Calculated properties

Formula & Space group & System & Functional & Result \\
\hline
CrB-type scandium monosilicide & Cmcm & +3% biaxial strain in the (100) plane, other dimensions held & mBEEF & density of states within about 0.2 eV of the Fermi level 0.525 states/eV per atom; mean Fermi velocity 4.330 10⁵ m/s; energy relative to the unstrained cell 21.52 meV/atom; mean in-plane stress, positive in tension 6.774 GPa \\
W$_4$AuGeC$_2$ & P-6m2 & on the lattice of Cr4AuGeC2 & DFT-PBEsol & density of states within about 0.2 eV of the Fermi level 0.556 states/eV per atom \\
Cu$_2$SiSe$_4$ & I-42m & +1.6% biaxial strain in the (110) plane & DFT-PBEsol & density of states within about 0.2 eV of the Fermi level 0.726 states/eV per atom; energy relative to the unstrained cell 2.091 meV/atom; mean in-plane stress, positive in tension 1.022 GPa \\
Na$_2$AgAuTe$_2$ & P-6m2 & - & SCAN & density of states within about 0.2 eV of the Fermi level 0.030 states/eV per atom \\
Sc5SiSeS3 & Cm & -2.4% biaxial strain in the (010) plane & DFT-PBEsol & density of states within about 0.2 eV of the Fermi level 0.397 states/eV per atom; energy relative to the unstrained cell 17.84 meV/atom; mean in-plane stress, positive in tension -7.091 GPa \\
VBSe & R-3m & - & rVV10 & density of states within about 0.2 eV of the Fermi level 0.365 states/eV per atom \\
NiPt$_2$Cu$_4$ & R3m & - & optPBE-vdW & density of states within about 0.2 eV of the Fermi level 0.751 states/eV per atom; spin polarisation near the Fermi level -37.51 %; largest spin moment on one atom 0.541 μB \\
FeAgO4 & I-4 & - & DFT (LDA) & density of states within about 0.2 eV of the Fermi level 0.632 states/eV per atom; spin polarisation near the Fermi level 60.43 %; largest spin moment on one atom 0.597 μB \\
TaNbWRu$_3$ & P4mm & - & DFT (r2SCAN) & density of states within about 0.2 eV of the Fermi level 0.820 states/eV per atom \\
LiZr$_3$O$_6$ & Cm & - & DFT (r2SCAN) & density of states within about 0.2 eV of the Fermi level 0.357 states/eV per atom \\
Ni$_2$Se$_3$ & R-3m & on the lattice of Pd2Se3 & rev-vdW-DF2 & density of states within about 0.2 eV of the Fermi level 0.627 states/eV per atom \\
Nb3TiB2Sn2 & P3m1 & - & DFT-PBEsol & density of states within about 0.2 eV of the Fermi level 0.476 states/eV per atom; shear modulus (Hill average) 87.22 GPa; Young's modulus (Hill average) 220.2 GPa; elastic constant C11 241.6 GPa; elastic constant C12 98.91 GPa; elastic constant C13 112.2 GPa \\
CdPd2Zn & Fm-3m & - & hybrid DFT (HSE06) & density of states within about 0.2 eV of the Fermi level 0.331 states/eV per atom; mean Fermi velocity 9.793 10⁵ m/s; elastic constant C11 113.7 GPa; elastic constant C12 134.4 GPa; elastic constant C44 52.75 GPa \\
HfRuGe & P-6m2 & - & DFT (LDA) & density of states within about 0.2 eV of the Fermi level 0.654 states/eV per atom; mean Fermi velocity 4.663 10⁵ m/s \\
Ti3CrB4 & R-3m & on the lattice of Ti3CrC4 & SCAN+rVV10 & density of states within about 0.2 eV of the Fermi level 0.322 states/eV per atom \\
Au$_2$Ge & Fm-3m & - & SCAN & density of states within about 0.2 eV of the Fermi level 0.364 states/eV per atom; mean Fermi velocity 11.28 10⁵ m/s \\